Calculated properties

Within CAM-B3LYP, In-site Ti (Ti<sub>In</sub>) in Ga<sub>2</sub>In<sub>2</sub>PAs<sub>3</sub> (Amm2) (1/8 substitution) is found to have a calculated widest gap near the Fermi level of 3.396 eV, a calculated gap between filled and empty levels of 3.396 eV, a net spin moment of the cell of 1 μB and a largest spin moment on one atom of 0.892 μB. Within BEEF-vdW, a neutral Ir vacancy (V<sub>Ir</sub>) (site 2 of 3) in CoIr<sub>2</sub>Mo (Amm2) (simulation box of 32 atoms) (remark: doubtful) is found to have a net spin moment of the cell of 3.576 μB. Within HSE06 hybrid DFT, the (0001) surface of Pd (R-3m) (13.6 Å film) is found to have a density of states within about 0.2 eV of the Fermi level of 1.491 states/eV per atom. Within optB88-vdW, a 2D sheet of SnZrSe<sub>4</sub> (Pmn2<sub>1</sub>) (1L) is found to have a work function of 6.12 eV. Within HSE06 hybrid DFT, the CoCuK<sub>2</sub>H<sub>6</sub>(11-20) surface (P-3m1) (slab thickness = 11.1 Å) is found to have a calculated smallest direct gap of 2.529 eV. A sheet of HfZr2S3Se3 (R3) (3 layers) was studied in rVV10 (remark: doubtful), where its ionization potential equals 5.97 eV. Within r2SCAN meta-GGA, FeNi<sub>3</sub> (P6<sub>3</sub>/mmc) is found to have a density of states within about 0.2 eV of the Fermi level of 0.648 states/eV per atom, a spin polarisation near the Fermi level of -60.06 % and a largest spin moment on one atom of 3.188 μB. In the lab, FeNi3 (Cu3Au type, Pm-3m) shows an ordered moment of 2.99 μB (for Fe, ordered state). Within r2SCAN meta-GGA, the Al<sub>4</sub>AgNi<sub>3</sub>(11-20) surface (R3m) (slab thickness = 6.8 Å) (remark: doubtful) is found to have a surface energy of 1.25 J/m². Within DFT (PBEsol), a (10-10)-oriented film of ruthenium monoboride (RuB) (~12 Å thick, outermost B replaced by C) is found to have a calculated band gap of 0.00 eV. Within r2SCAN meta-GGA, Co<sub>3</sub>Fe<sub>4</sub> (I4/mmm) is found to have an energy of formation of -0.21 eV per atom. CaPb2Te3 (P-3m1) was studied in DFT (PBEsol), where its energy of formation equals -0.78 eV per atom. the W<sub>3</sub>Ti(110) surface (Fm-3m) (slab thickness = 11.1 Å) was studied in r2SCAN meta-GGA, where its mean distance to the nearest neighbour equals 2.686 Å, its distance between the film's outermost nuclei equals 9.014 Å and its shortest distance between two atoms equals 2.625 Å. the Cu<sub>3</sub>Pd<sub>3</sub>Cr(0001) surface (P6<sub>3</sub>/m) (slab thickness = 4.4 Å) was studied in HSE06 hybrid DFT (remark: not the ground state), where its net moment equals 0.66 μB per atom. Within WC, the Cu<sub>2</sub>CaSi(10-10) surface (P6<sub>3</sub>/mmc) (slab thickness = 10.5 Å) (remark: doubtful: it includes the strain energy of another functional's geometry) is found to have a surface energy of 1.68 J/m². The neutral Al self-interstitial (Al<sub>i</sub>) in AlCuCa (I4/mmm) (30-atom supercell, referenced to the pure elements) was studied in HSE06 hybrid DFT (remark: doubtful: it includes the strain energy of another functional's geometry), where its defect formation energy equals 1.11 eV. Within HSE06 hybrid DFT, a neutral Ta vacancy (V<sub>Ta</sub>) in Mo<sub>2</sub>W<sub>5</sub>Ta (I4/mmm) (simulation box of 32 atoms) is found to have a density of states within about 0.4 eV of the Fermi level of 0.412 states/eV per atom. cesium copper tribromide (CsCuBr<sub>3</sub>) (I4/mmm) was studied in r2SCAN+SOC (remark: doubtful: it includes the strain energy of another functional's geometry), where its energy of formation equals -1.22 eV per atom. Within DFT-LDA, the full-Heusler AlCo<sub>2</sub>Mn(110) surface (slab thickness = 9.9 Å) is found to have a work function of 5.02 eV. Within WC, the ZnY<sub>5</sub>(101) surface (P4/mmm) (slab thickness = 10.2 Å) is found to have a calculated band gap of 0.00 eV. The (001) surface of Ag2ZnF5 (Cmcm) (5.3 Å film) was studied in HSE06 hybrid DFT (remark: doubtful: it includes the strain energy of another functional's geometry), where its surface energy equals 0.25 J/m². Within r2SCAN+D3(BJ), a 2D sheet of Ga<sub>2</sub>In<sub>2</sub>Se<sub>3</sub>Te (Pm) (2-layer stack) is found to have a cleavage energy of 0.27 J/m². Ir substituting for Rh in MgZrRh (Pnma) (1 in 8) was studied in r2SCAN+rVV10, where its substitution energy equals -0.31 eV. MgB<sub>2</sub>F<sub>8</sub> (C2/m) was studied in r2SCAN+D3(BJ), where its volume equals 11.3 Å³ per atom. Within DFT (PBEsol), the CoLaSr(001) surface (Cmcm) (slab thickness = 5.9 Å) is found to have a work function of 2.41 eV.